Calculated properties

At the PBE0-D3(BJ)//ωB97X-D3(BJ) level, gaseous In(OiPr) (name: isopropoxoindium) (remark: not checked against measurements) shows a vertical ionization potential of 8.32 eV, a first adiabatic ionization energy of 8.06 eV, an electron affinity E(optimized neutral) − E(optimized anion) of 0.28 eV and a negative-ion vertical detachment energy of 0.33 eV.